isolated Co adatom on Cu(100) whose top layer contains Si at a fraction of 1/4; r²SCAN+rVV10 (remark: the adatom is metastable, as it's lower once it enters or rearranges the surface; the added element's arrangement is assumed); energy change on exchange with a surface atom: -0.308 eV
clean TiN(100) surface, reaction [C4H10N]* + Ru(tmm)(CO)3 → [C4H10N]Ru(tmm)(CO)2* + CO (Ru(tmm)(CO)3 = tricarbonyl(trimethylenemethane)ruthenium) at a full inhibitor layer of butylamine (bound by BuNH2 → C4H10N* + ½ H2; 5.6 per nm²), 1.78 nm² slab cell, gas phase at 10 Pa; transition-state theory on optB88-vdW//r²SCAN+rVV10 (remark: not checked against measurements; from a constrained structure, not a true saddle; with estimated vibrations); log10 of the reaction probability per collision (250 °C): -40.4
the aqueous equilibrium [Cu(H2O)6]²⁺ + C5H7NO4²⁻ ⇌ [Cu(C5H7NO4)(H2O)3] + 3 H2O, ligand, in any protonation state: L-glutamate; r²SCAN-D4/SMD//B3LYP-D4 with 12 explicit outer waters (remark: the same calculation in ωB97M-V/SMD missed its lab check; the method's mean absolute error on like measurements is 1.9 log units); log10 of the binding constant at 25 °C: 11.9
elementary step MoOCl4* → MoOCl3* + Cl* on Cl-covered Mo(110) with 8.0 preadsorbed Cl atoms per nm², supercell area of 1.12 nm²; harmonic transition-state theory on r²SCAN+rVV10//rev-vdW-DF2 (remark: the same calculation in rev-vdW-DF2 missed its lab check on clean surfaces' barriers; the layer rearranges into a higher form than its reference, and a lower one may exist; any barrier to entering the layer is left out; only an estimate, as no saddle converged; may be too fast, as any rise to the separated fragments isn't counted); log10 of the reaction probability per collision from the gas (300 °C, if the layer doesn't block it): 0.0
one Cd atom on suspended single-layer 1H-TaS2 containing one Ta vacancy; rev-vdW-DF2 (remark: the same calculation in r2SCAN+rVV10 missed its lab check); binding energy (at its deepest site, against the free atom, positive if bound): 2.45 eV; energy relative to bulk Cd (at its deepest site): -1.61 eV; energy relative to an adatom on the pristine sheet (at its deepest site): -1.93 eV
β-silicon nitride (space group P63/m), Sb incorporated on the N sublattice, charge -1, spin 1/2, on the N site with 3 Si at a mean 1.74 Å, about Cs symmetry, nucleus: Si with 4 N at 1.73 to 1.74 Å, 4.59 Å from the atom with the most spin; r²SCAN on HSE06 geometries (remark: this charge is never the stable one); net spin on the atom (in its Voronoi cell): 0.019 electrons
initially bare monoclinic HfO2(-111), then modified (O replaced by 2 Br: 0.8 per nm²), recoil ejection of Br from the surface, outward normal impulse on the bromine atom, bound to the surface via 2 hafnium neighbors and recessed 0.20 Å from the highest atom, 1.31 nm² simulation cell at 0 K; r²SCAN molecular dynamics (remark: not checked against measurements); outward kinetic energy left to the Br once it has escaped (estimated after a recoil of 6.204 eV): 0.36 eV; outward kinetic energy left to the Br once it has escaped (estimated after a recoil of 7.517 eV): 1.75 eV
gas-phase elimination of an atomic iodine anion from CoI2⁻ to leave CoI; ωB97M-V//ωB97X-D3(BJ) (remark: not checked against measurements); dissociation energy at 0 K: 2.74 eV
Ru(cyclo[CCHCHCHCH]) adsorbed on Al-terminated RuAl(100); rev-vdW-DF2; shortest bond from adsorbate Ru to surface Al: 2.42 Å; shortest bond from adsorbate Ru to surface Ru: 2.89 Å; shortest bond from adsorbate C to surface Al: 2.02 Å; longest Ru-C bond length within the adsorbate: 2.26 Å; longest C-C bond length within the adsorbate: 1.46 Å
clean C54 TiSi2(001) surface, As atom (in AsH2; bonded to 2 H, and to Si and Ti of the surface) of reacted AsH3 (split into AsH2 (on Si and Ti) and H (on Si and Ti)), areal coverage of 0.64 per square nanometer; PBEsol ΔSCF on r²SCAN+rVV10 geometries (remark: not checked against measurements; the thin slab distorts; the surface is metastable, as it has a lower form; other products may be lower); core-level As 3d5/2 binding-energy shift (relative to As bonded to 3 H in gaseous AsH3, after adding the adsorbate-free surface's work function): -3.25 eV
bare α-Al2O3(0001), C atom (bonded to 3 H and C) of intact adsorbed Pt(MeCp)Me3, coverage 0.73 per nm²; HSE06 ΔSCF on r²SCAN+rVV10 geometries (remark: not checked against measurements); core-level C 1s binding-energy shift (relative to C bonded to 3 H and C in gaseous Pt(MeCp)Me3): -0.67 eV
CCO(a) → CO(a) + C(a) on the rhodium (111) surface; RPBE//rev-vdW-DF2 (remark: not checked against measurements); reaction energy (each species adsorbed separately): -0.54 eV
[Pd(NH3)2(H2O)2]²⁺ + NH3 ⇌ [Pd(NH3)3(H2O)]²⁺ + H2O in water; ωB97M-V/C-PCM//B3LYP-D4 with no outer waters (remark: the same calculation in ωB97M-V/SMD missed its lab check); log10 of the binding constant at 25 °C: 12.2
gas-phase dissociative electron attachment e⁻ + SiF3(NMe2) → SiF2(NMe2) + F⁻; r²SCAN-D4//ωB97X-D3(BJ) (remark: not checked against measurements); thermochemical threshold energy at 0 K: 3.50 eV
Si(001)-2×1 with adsorbed H on all spectator sites, band of the C-H stretch of CH bonded to C and Si (2 modes per cell) at the reacting site after the step C2H2(g) → C2H2* (at the two atoms of one dimer (bare Si and bare Si)), 2.4 nm² surface cell; rev-vdW-DF2 (remark: the product may have lower forms); harmonic wavenumber (intensity-weighted mean): 3023 cm-1
gaseous HfF2(NMe2)2, name: bis(dimethylamido)difluorohafnium; binary-encounter-Bethe (BEB) theory on Hartree-Fock orbitals with an ωB97M-V threshold (remark: not checked against measurements; Hartree-Fock's electronic state may differ from DFT's); total electron-impact ionization cross section at 70 eV: 19.7 Å²; total electron-impact ionization cross section at 100 eV: 19.8 Å²; total electron-impact ionization cross section at 200 eV: 16.5 Å²; total electron-impact ionization cross section at 500 eV: 10.1 Å²; total electron-impact ionization cross section at 1000 eV: 6.21 Å²